r²SCAN run on monoclinic ZrO2 in P21/c, Mg on Zr's site next to Y on Zr's site, in its lowest form at each charge (remark: not checked against measurements) finished: relaxation volume (charge -1, Fermi level at the valence band top) = 7.9 Å³, relaxation volume (charge -1, Fermi level at the conduction band bottom) = 7.7 Å³, slope of the formation energy with tensile biaxial strain in the (001) plane (charge -1, Fermi level at the valence band top) = -123 meV/%, slope of the formation energy with tensile strain under uniaxial stress along [100] (charge -1, Fermi level at the valence band top) = -141 meV/%
PBEsol run on orthorhombic TiSi2 in Cmcm, no. 63, randomly located oxygen interstitial defects (O_i), 3.0 per 100 lattice sites (remark: the interstitials may not be on their most stable site) finished: change in energy per interstitial (if begun instead on the site that a later DFT search found) = -0.19 eV
RPBE on r2SCAN geometries run on NbN in P-6m2, Re migration by the vacancy mechanism, on Nb's site, paired with a vacancy of Nb (remark: not checked against measurements; activation energies built on it missed their lab check) finished: migration barrier (along [001]) = 2.99 eV, upper bound on the migration barrier (in all three dimensions) = 3.11 eV, top of the highest hop in which the guest moves (above the lowest guest-vacancy pair) = 1.35 eV
RPBE on r2SCAN geometries run on trigonal Ta2N in P-31m, no. 162, iron-for-tantalum substitution (remark: not checked against measurements) finished: solution energy (against bulk Fe and bulk Ta) = 1.85 eV
ωB97X-D3(BJ) run on exit-channel complex of the gas-phase W(CH3)F5 + Al(CH3)3 → W(CH3)2F4 + Al(CH3)2F ligand exchange, singlet finished: entropy at 298 K and 1 bar relative to the separated reactants = -212.0 J/(mol K), F-Al distance (additional bond between the two reactants) = 1.82 Å, F-Al Mayer bond order (additional bond between the two reactants) = 0.57, total Hirshfeld charge on the first reactant's atoms = -0.07 e
HSE06 ΔSCF on r2SCAN geometries run on amorphous indium zinc oxide with an atomic In:Zn ratio of 2:1, In atom (neighbours O at 2.04, 2.15, 2.16, 2.21 and 2.24 Å; nearest metal Zn at 3.15 Å; 2.49 Å from the defect) at an O vacancy (charge +2; the missing O was bonded to 3 In and 1 Zn; nearest metals Zn at 2.0 Å, In at 2.4 Å, In at 2.5 Å, In at 2.6 Å and In at 3.3 Å) (remark: not checked against measurements; a learned potential made the glass; without the cell's charged background, about 0.2 eV higher per unit of positive charge) finished: core-level In 3d binding-energy shift (relative to its element's mean in the defect-free film) = 0.28 eV
r²SCAN run on hexagonal La2O3 in P-3m1, interstitial Zn (remark: the spin is unsure; a lower state may be missing) finished: unpaired electrons (charge -1) = 1, local moment on the Zn atom (charge -1, in its PAW sphere) = 0.12 μB
optB88-vdW//rev-vdW-DF2 run on CH3OH adsorbed on Ir(111) precovered with 2.9 PF3 per nm², 1.03 nm² cell (remark: the same calculation in rev-vdW-DF2 missed its lab check on clean surfaces) finished: adsorption energy (negative if bound) = -0.82 eV, change in adsorption energy from the clean surface (positive if weaker) = -0.10 eV
r2SCAN + T-matrix and Boltzmann transport run on 3C-SiC, platinum at an interstitial site, charge +2, no free-carrier scattering (remark: this method missed its lab check on dopants that give free carriers; the defect's scattering is probably a little low; may not be converged in the phonon mesh; rough, as it's largely extrapolated to long waves) finished: lattice thermal conductivity at 300 K (1e21 defects/cm³) = 33.7 W/(m K)
PBEsol on rescaled r2SCAN geometries run on cubic TaN in Fm-3m, no. 225, substrate-free layer, 0.64 nm thick, parallel to the (111) plane, 5 atomic layers, both faces Ta-terminated, 300 K, current along [10-1] (remark: not checked against measurements) finished: ballistic conductance per width (Fermi level shifted by -0.2 eV) = 5.20 G₀/nm, ballistic conductance per width (Fermi level shifted by -0.1 eV) = 4.88 G₀/nm, ballistic conductance per width (Fermi level shifted by +0.1 eV) = 7.38 G₀/nm, ballistic conductance per width (Fermi level shifted by +0.2 eV) = 7.83 G₀/nm
HSE06 ΔSCF on r2SCAN+rVV10 geometries run on pristine (010) facet of β-phase Ga2O3, As atom (in AsH2; bonded to 2 H, and to 2 Ga of the surface) of reacted AsH3 (split into AsH2 (on Ga) and H (on O)), coverage 0.73 per nm² (remark: not checked against measurements; the surface is metastable, as it has a lower form; other products may be lower) finished: core-level As 3d5/2 binding-energy shift (relative to As bonded to 3 H in gaseous AsH3) = -0.57 eV
PBEsol ΔSCF on r2SCAN+rVV10 geometries run on OH- and H-passivated Ge(100)-2×1 (one of each per dimer, OH lining one side of the row and H the other), surface Ge atom (bonded to H and 2 Ge, and to O of the adsorbate; 1.5 Å below the adsorbate-free surface's top heavy atom) beside reacted O2 (inserted into a surface Ge-Ge bond), coverage 0.78 per nm² (remark: a 3p hole stands in for the 3d one; other products may be lower) finished: core-level Ge 3d5/2 binding energy (from the vacuum level of the adsorbate-free surface, calibrated to one measured line) = 34.44 eV, core-level Ge 3d5/2 binding-energy shift (relative to the substrate's own line) = 0.57 eV
r²SCAN run on amorphous gallium zinc oxide with an atomic Ga:Zn ratio of 5:1, Ga atom (bonded to 5 O; 3.40 Å from the defect) at an O vacancy holding two H (charge 0; as two H on metals; the missing O was bonded to 3 Ga; nearest metals Ga at 1.9 Å, Ga at 2.1 Å, Ga at 2.6 Å, Ga at 3.0 Å and Ga at 3.4 Å) (remark: such values missed their lab check; a learned potential made the glass) finished: quadrupole coupling C_Q of ⁷¹Ga = -11.2 MHz, field-gradient asymmetry η = 0.30
r²SCAN run on amorphous oxide with a metal composition of In:Ga:Zn = 10:1:1, Zn atom (bonded to 4 O; 3.71 Å from the defect) at an O vacancy (charge 0; the missing O was bonded to 2 In and 1 Ga; nearest metals In at 1.7 Å, Ga at 1.8 Å, In at 2.6 Å, Zn at 3.7 Å and Ga at 3.8 Å) (remark: such values missed their lab check; a learned potential made the glass) finished: quadrupole coupling C_Q of ⁶⁷Zn = -24.8 MHz, field-gradient asymmetry η = 0.51
HSE06 run on hexagonal GaN, rhodium at an interstitial site, charge 0, spin 1/2, about C1 symmetry finished: net spin on all the Ga atoms = 0.03 electrons, net spin on all the N atoms = 0.37 electrons, net spin on all the Rh atoms = 0.60 electrons
RPBE//rev-vdW-DF2 run on the reaction Al(CH3)2(Cp)* → Al(CH3)2* + (Cp)* on Al-terminated D023-ZrAl3(110) (remark: the barrier may be far too high, as the path may not begin at the reactant's lowest pose) finished: activation barrier from the adsorbed reactant = 0.36 eV, energy of the transition state relative to the gas-phase reactant = 0.23 eV
r2SCAN+rVV10 on rev-vdW-DF2 geometries run on clean rutile SnO2 (110) surface, ordered monolayer of the carboxylic acid C12H25NO2 (R-COOH → RCOO* + H*, R = 11-aminoundecyl, H* on a surface anion) (remark: not checked against measurements; sensitive to the slab's thickness; a small difference, which magnifies errors) finished: reaction energy per added molecule (on going from 2.33 to 3.11 per nm², negative if favourable) = -2.7 eV
PBE0-D3(BJ) on r2SCAN+rVV10 geometries run on GeSe in non-crystalline form, reaction Ge-Se + HCl → Ge-Cl + H-Se of one molecule with one Ge-Se bond, at one 2.41 Å bond picked for a low transition state, with the attacked Ge bonded to 1 Se and 3 Ge, and the leaving Se to 2 Ge at an angle of 113° to the bond (remark: barely checked against measurements; a learned potential made the glass; probably about 0.2 eV too low, to judge by coupled cluster on molecules; the attacked bond doesn't fully break) finished: transition-state energy (relative to the free gas and the empty glass) = 0.30 eV, activation barrier (from the molecule's lowest state beside the bond) = 0.91 eV
one-shot HSE06 on r2SCAN+rVV10 orbitals and geometries run on a free-standing (-111) film of 6 cation layers cut from monoclinic (P21/c) ZrO2, bare, doped with 1 Mg for Zr and 1 O vacancy per 44 Å² cell, dopants in the middle layers (remark: not checked against measurements; the k-mesh can miss a band edge) finished: ionisation energy (face with the higher vacuum level) = 7.60 eV, ionisation energy (face with the lower vacuum level) = 7.46 eV, electron affinity (face with the higher vacuum level) = 2.80 eV, electron affinity (face with the lower vacuum level) = 2.66 eV, calculated band gap (counting any surface states) = 4.80 eV
r2SCAN on HSE06 geometries run on zinc-blende InP, gallium-for-phosphorus substitution, charge +3, spin 1/2, about Cs symmetry, nucleus: In with 4 P at 2.53 to 2.63 Å, 3.66 Å from the atom with the most spin, mean of 2 alike (remark: this charge is never the stable one; the isotropic part lacks core polarization; in a test radical the isotropic part was over 25% off the all-electron value) finished: isotropic ¹¹⁵In hyperfine coupling a = 26.3 MHz, axial ¹¹⁵In hyperfine coupling b (A∥ = a + 2b) = 1.61 MHz
DD-PBE0 on HSE06 geometries run on cubic C in Fd-3m, no. 227, pair made of a substitutional beryllium atom and a substitutional beryllium atom, charge 0, spin 1, about C3v symmetry, nucleus: C with 4 C at 1.54 Å, 2.45 Å from the atom with the most spin, mean of 6 alike finished: isotropic ¹³C hyperfine coupling a = 6.40 MHz, axial ¹³C hyperfine coupling b (A∥ = a + 2b) = 2.03 MHz, net spin on the atom (in its Voronoi cell) = 0.028 electrons
BEEF-vdW on rev-vdW-DF2 geometries run on bare tetragonal SrTiO3(001), TiO2-ended, ordered monolayer of the thiol C4H10S (R-SH → RS* + H*, R = butyl, H* on a surface anion), 3.3 molecules per nm², 1 per cell (remark: this kind of calculation missed its lab check; such changes were mostly too negative) finished: change in work function on coating (the step in the vacuum level, with no band bending) = 0.34 eV
r2SCAN+rVV10 run on NH2/NH-terminated β-Si3N4(0001) (6.0 NH2/nm², 6.0 NH/nm²), etch step (*N)SiF3 + FNO(g) → *N(NO) + SiF4(g) (FNO breaking the last Si-N back bond; once the site has reacted with 2 HF), 1.50 nm² cell finished: length of the new N-N bond in the product = 1.34 Å
r²SCAN run on polar Pca2₁ ZrO2 with cation-site Y and anion-site Cl fractions of 6.25% and 3.12% respectively, stress-free, one quasi-random Zr30Y2O62Cl2 cell, single domain, axis 1 the long one and 3 along the polarization as counted from fluorite (remark: not checked against measurements) finished: piezoelectric constant d33 = -3.2 pm/V, piezoelectric constant d31 = -4.2 pm/V, piezoelectric constant d32 = -3.7 pm/V, piezoelectric constant d15 = -4.2 pm/V, piezoelectric constant d24 = 8.4 pm/V, piezoelectric constant d33,f of a clamped film (along c) = -5.49 pm/V
HISS + one-dimensional multiphonon theory with HSE06 coupling run on monoclinic InGaZnO4 in P2/m, no. 10, pair made of fluorine at an interstitial site and a hafnium-for-indium substitution, with its cations ordered, on the In site with 6 O neighbours at a mean 2.19 Å, net spin 1 μB at charge +1 and 0 μB at charge 0, in a metastable form at charge 0 (remark: from an extrapolated curve; other routes probably dominate; such values missed their lab check badly, and real capture can be far faster) finished: direct multiphonon capture cross-section at 300 K (hole capture at charge 0) = 2.3e-17 cm²
HSE06 ΔSCF run on SiO2 on InGaZnO4 (both amorphous), O atom (bonded to 2 Ga at 1.85 to 1.86 Å and 1 Zn at 2.14 Å; 3.2 Å from the defect's centre; 3.5 Å into the amorphous InGaZnO4 from the interface) at an O vacancy with added S (charge 0; 0.7 Å into the amorphous InGaZnO4 from the interface) in a stack (remark: atoms' shifts narrowly missed their lab check; one small model of the interface) finished: core-level O 1s binding-energy shift (relative to the same atom without the defect) = -0.08 eV
HSE06-D3(BJ)//r2SCAN+rVV10 run on α-cristobalite SiO2(101) with 4.9 single silanols per nm², etch step (*CH2)SiF2(CH3) + HF(g) + H2O(g) → *CH3 + H2O(g) + SiF3(CH3)(g) (HF breaking the last Si-C back bond, with H2O as the proton's relay), 1.63 nm² cell (remark: not checked against measurements) finished: co-adsorption energy of both molecules before reaction (negative if bound) = -1.23 eV, reaction energy (from the separated reactants to the separated products) = -1.04 eV, reaction energy (from the separated reactants to the adsorbed products, before desorption) = -2.06 eV, desorption energy of both gaseous products = 1.02 eV
LC-ωPBE-D3(BJ)/SMD//B3LYP-D4 run on aqueous-phase reaction of H3PO4, aided by H3O⁺, with the silicon nitride model compound Si(NH2)2(OH)-N(SiH3)2 to break the Si–N bond, 3 further explicit waters, etchant at 1 mol/L, its parts already together, associative path (remark: this method missed its lab check; probably overstates the barrier, as another protonated group would leave first; ωB97M-V's Si-N barriers are far below those from measured etch rates) finished: Gibbs energy barrier at 25 °C (largest rise from the reactants or any minimum reached first) = 30.9 kJ/mol, log10 of the Eyring rate per bond in s⁻¹ (25 °C, 1 mol/L of preassociated etchant) = 7.4
PBEsol run on Ta in Im-3m, kink in the step along [1-11] on the (110) surface, unreconstructed, from the vicinal (11 7 -2) surface with kinks 7.6 Å apart and terraces 9.0 Å wide, mean over the Ta atoms with 12 neighbours within 3.41 Å finished: outward displacement from the bulk site (normal to the vicinal surface) = 0.04 Å, mean change in its bond lengths from the bulk = -0.2 %, centre of its occupied d states (relative to the Fermi level) = -1.69 eV
G0W0@ωB97X-D3(BJ)//ωB97X-D3(BJ) run on gaseous BMe2(CH2Ph), name: (benzyl)dimethylborane (remark: not checked against measurements) finished: binding energy of occupied level 17 (counted from the highest, with levels of like energy grouped) = 21.8 eV, binding energy of occupied level 18 (counted from the highest, with levels of like energy grouped) = 22.9 eV, binding energy of occupied level 19 (counted from the highest, with levels of like energy grouped) = 23.4 eV, binding energy of occupied level 20 (counted from the highest, with levels of like energy grouped) = 24.1 eV, binding energy of occupied level 21 (counted from the highest, with levels of like energy grouped) = 26.3 eV
transition-state theory on PBEsol with r2SCAN+rVV10's prefactor run on one Cu adatom on the Al(111) surface biaxially compressed by 3% (remark: not checked against measurements; only a scale, as the barrier is under 3 kT) finished: rate per path of hopping in the easiest direction (25 °C) = 8.9e+11 s⁻¹, rate per path of hopping in the easiest direction (100 °C) = 1.1e+12 s⁻¹, rate per path of hopping in the easiest direction (250 °C) = 1.3e+12 s⁻¹, rate per path of hopping in the easiest direction (400 °C) = 1.5e+12 s⁻¹
r²SCAN run on amorphous Ga-Zn oxide (Ga:Zn = 2:1), Ga atom (bonded to 4 O; 4.00 Å from the defect) at interstitial H (charge +1; as a hydroxyl; nearest metals Ga at 2.5 Å, Zn at 2.6 Å, Ga at 3.2 Å, Zn at 3.3 Å and Ga at 3.3 Å) (remark: not checked against measurements; a learned potential made the glass; includes a lasting rearrangement of the glass; without the cell's charged background, about 0.2 eV higher per unit of positive charge; with the core hole its sign may differ) finished: initial-state Ga 1s binding-energy shift (relative to its element's mean in the defect-free film) = -0.26 eV, initial-state Ga 1s binding-energy shift (relative to the same atom without the defect) = 0.04 eV